## Si5CGe4 (No. 119), [110], [001] shear strain component = +1.2%
PBEsol results
DOS near E_F (about ±0.2 eV): 0.087 states/eV per atom
strain energy E_s: 0.618 meV atom⁻¹
shearing stress: 0.884 GPa

## ordered K0.5Na0.5Mg0.25Zn0.75P (No. 42)
PET-MAD-S 1.6 (machine-learned potential) results
S-wave velocity of the polycrystalline material: 2.690 km/s
Debye temperature (elastic): 318.0 K